Task: estimate the HSE06 result for Li₄Br₂IClF₄ (Amm2) (remark: doubtful: it includes the strain energy of another functional's geometry).
Answer: E_f -1.88 eV atom⁻¹